Calculated properties

Calculations on a B–Fe defect pair (B_{Ga}–Fe_{Ga}) in wurtzite GaN (P6₃mc, no. 186) (charge 0, spin 5/2, about C1 symmetry, nucleus: Ga with 4 N at 1.95 to 1.96 Å, 3.24 Å from the atom with the most spin) with PBEsol on HSE06 geometries yield a nuclear quadrupole coupling constant (NQCC) of gallium-69 of -2.39 MHz and an integrated spin magnetization in the atom's Voronoi volume of 0.013 electrons.

With r²SCAN on HSE06 geometries, we obtain for a C–Mg defect pair (C_{O}–Mg_{Ga}) in β-Ga₂O₃ (C2/m, no. 12) (charge +2, spin 1/2, on the O site with 3 Ga at a mean 1.91 Å and the Ga site with 6 O at a mean 2.00 Å, about C1 symmetry, nucleus: Ga with 5 O at 1.88 to 2.05 Å, 2.49 Å from the atom with the most spin) a nuclear quadrupole coupling constant (NQCC) of gallium-69 of 25.5 MHz and an integrated spin magnetization in the atom's Voronoi volume of 0.025 electrons.